DFT results

low-density a-InGaZnO₄ (ρ = 4.75 g/cm³), In atom (neighbours O at 2.13, 2.14, 2.17 and 2.33 Å; H at 1.74 Å; nearest metal Zn at 2.87 Å; 1.74 Å from the defect) at interstitial H (charge -1; as H on metal; nearest metals In at 1.7 Å, In at 3.0 Å, Ga at 3.2 Å, In at 3.3 Å and Zn at 3.6 Å) / r2SCAN (remark: such values missed their lab check, which had only other elements; a learned potential made the glass; usually not the lowest form at this charge) / ¹¹⁵In NMR quadrupolar coupling parameter C_Q: -353 MHz / η_Q: 0.46